First-principles data

When a sheet of WMoS4 (+1% biaxial strain in its plane) is calculated with HSE, the ionization energy is 6.30 eV.

When Li2InSn [Fm-3m, cubic] (at a pressure of 6 GPa) is calculated with GGA-PBEsol, the density of states within about 0.2 eV of the Fermi level is 0.247 states/eV per atom.

We ran GGA-PBEsol on an ultrathin sheet of GeSe (uniaxial Δa/a0 = +2.25% at fixed transverse dimensions, with a the shortest lattice vector) and found that its mean distance to the nearest neighbour is 2.498 Å, its height between the outermost atoms is 2.631 Å, its shortest distance from Se to its first shell of neighbours is 2.498 Å and its longest distance from Se to its first shell of neighbours is 2.690 Å.

We ran PBE+D3(BJ) on alpha-SnO [P4/nmm] (+3.6% biaxial strain in the (001) plane, other dimensions held) (remark: without LO-TO splitting) and found that its highest zone-center phonon is 386 cm⁻¹.